First-principles data

Within DFT (PBE), D019 GaTi<sub>3</sub> is found to have a lowest ω<sub>opt</sub>(Γ) (< 0 if imaginary) of 133.0 cm⁻¹. Mg<sub>3</sub>O<sub>4</sub>Zn [Pm-3m] (P = 5 GPa) was studied in DFT (PBEsol), where its lowest ω<sub>opt</sub>(Γ) (< 0 if imaginary) equals 187.0 cm⁻¹ and its mean high-frequency relative permittivity equals 3.658. Ti3VC2N2 [R-3m] was studied in PET-OMAD-S (machine-learned potential), where its lowest ω<sub>opt</sub>(Γ) (< 0 if imaginary) equals 165.9 cm⁻¹. Al<sub>2</sub>GaO<sub>6</sub>Sc [R3] was studied in DFT (PBE), where its lowest ω<sub>opt</sub>(Γ) (< 0 if imaginary) equals 182.1 cm⁻¹. cubic Laves phase Rh<sub>2</sub>Sr was studied in DFT-LDA, where its lowest ω<sub>opt</sub>(Γ) (< 0 if imaginary) equals 98.43 cm⁻¹. Within PET-MAD-S 1.6+D3(BJ) (machine-learned potential), wurtzite TeZn is found to have a lowest ω<sub>opt</sub>(Γ) (< 0 if imaginary) of 45.15 cm⁻¹. Within PET-OMat-S (machine-learned potential), GaInN<sub>2</sub> [P3m1] is found to have a lowest ω<sub>opt</sub>(Γ) (< 0 if imaginary) of 111.5 cm⁻¹. Within DFT-LDA, O<sub>8</sub>Ti<sub>3</sub>Zr [Cmmm] (remark: doubtful) is found to have a lowest ω<sub>opt</sub>(Γ) (< 0 if imaginary) of -62.93 cm⁻¹. Within PET-OMAD-S (machine-learned potential), Al<sub>2</sub>GaN<sub>5</sub>Sc<sub>2</sub> [R3m] is found to have a lowest ω<sub>opt</sub>(Γ) (< 0 if imaginary) of 67.03 cm⁻¹. Al<sub>4</sub>AsSb<sub>3</sub> [P-43m] was studied in MACE-MPA-0 (machine-learned potential), where its lowest ω<sub>opt</sub>(Γ) (< 0 if imaginary) equals 70.63 cm⁻¹. Ge<sub>3</sub>HfO<sub>8</sub> [Cmmm] was studied in DFT (PBEsol), where its lowest ω<sub>opt</sub>(Γ) (< 0 if imaginary) equals 81.62 cm⁻¹, its mean high-frequency relative permittivity equals 4.614 and its mean long-wavelength refractive index equals 2.148. ThAu2Al2 [P4/nmm] was studied in PET-OMat-S (machine-learned potential), where its lowest ω<sub>opt</sub>(Γ) (< 0 if imaginary) equals 57.91 cm⁻¹.